Computed values

DFT-r2SCAN gives a hydrogen interstitial paired with an arsenic-on-silicon substitution (H_i–As_Si) in alpha-quartz silicon(IV) oxide (spin magnetic moments of 1 and 0 μB in charge states -1 and -2, respectively, metastable in charge state -2) (remark: it has rearranged away from the named sites; one charge is never the lowest (negative U); the pair isn't bound at some charges; one vibration describes it poorly; one charge would lose its carrier to a band; such values missed their lab check) a S_HR in charge state -1, from the geometry of charge state -2 of 88, an effective phonon energy ħΩ in charge state -1, along the -1/-2 configuration coordinate of 17 meV, a S_HR in charge state -2, from the geometry of charge state -1 of 51, an effective phonon energy ħΩ in charge state -2, along the -1/-2 configuration coordinate of 18 meV and a photoluminescence linewidth at 0 K for recombination of a valence-band hole with the defect in charge state -2 of 0.59 eV.

DD-r2SCAN gives interstitial B in monoclinic HfO2 (P21/c) (net spin 1 μB at charge 0 and 0 μB at charge -1) (remark: one charge is never the lowest (negative U); one vibration describes it poorly; such values missed their lab check) a S_HR in charge state 0, from the geometry of charge state -1 of 28, an effective phonon energy ħΩ in charge state 0, along the 0/-1 configuration coordinate of 53 meV, a S_HR in charge state -1, from the geometry of charge state 0 of 36 and an effective phonon energy ħΩ in charge state -1, along the 0/-1 configuration coordinate of 30 meV.